When a neutral N vacancy (site 1 of 3) in Nb5WC3N3 (space group P3m1) (48-atom cell) is calculated with hybrid DFT (HSE06), the average DOS within approximately ±0.4 eV of the Fermi level is 0.278 states/eV per atom.
When Hf5Fe4Cu (space group P4/mmm) is calculated with DFT (PBEsol), the bulk modulus B is 176 GPa.
When Ga substituting for Ni in PdNiGe (space group P4/nmm) (1 in 8) is calculated with N12 (remark: doubtful: it includes the strain energy of another functional's geometry), the energy of substitution is 1.9 eV.
We ran HISS on a (11-20)-oriented surface of Ga2Al2N3P (space group R3m) (4.9 Å film) (remark: doubtful: it includes the strain energy of another functional's geometry) and found that its surface energy σ is 1.3 J/m^2.
When Co3Ag (space group Pmmn) is calculated with DFT (PBEsol), the E_form is 0.3 eV per atom.
We ran rMS-RPBEl on a neutral O interstitial in BaVO2H (space group P4/mmm) (30-atom cell, from the pure elements) (remark: doubtful: it includes the strain energy of another functional's geometry) and found that its E_f is -2.2 eV.
When Cu-site Zn in Hf4PdCu (space group Cmmm) (1 in 6) is calculated with DFT (r2SCAN), the lattice parameter a is 4.499 Å, the lattice parameter b is 11.32 Å, the length of lattice vector c is 4.489 Å, the average of the 12 shortest interatomic distances from the doping site is 2.981 Å and the relative change in volume per atom is 0.382 %.
When Ge-site In (site 1 of 2) in GeS2 (space group Fdd2) (1 in 12) is calculated with DFT (LDA), the total magnetic moment per cell is 1 μB and the largest local magnetic moment (spin contribution) is 0.145 μB.